DFT results

KGe3P3 in Pmc21 by DFT (LDA) -> effective mass of electrons 0.43 m0
SrMgZnN2 in P2/c by DFT (PBE) -> effective mass of electrons 0.15 m0
ordered In0.2Ga0.8As in I-4 by DFT (r2SCAN) -> effective mass of electrons 0.04 m0
hexagonal CdTe by DFT (PBE) -> effective mass of electrons 0.06 m0; vs measured: CdTe (F-43m): electron mass = 0.096 m_e (298 K, density-of-states)
ordered AlSe0.5S0.5, free-standing 2D crystal, +6% biaxial strain in its plane by r2SCAN+D4 -> effective mass of electrons 0.41 m0
ZrSiC2 in R3m by LAK -> effective mass of electrons 0.75 m0
Cd5S2Se2Te in Imm2 by DFT (LDA) -> effective mass of electrons 0.06 m0
K2MnF6 in Fm-3m, on the lattice of Rb2MnF6 by DFT (r2SCAN) -> effective mass of electrons 3.12 m0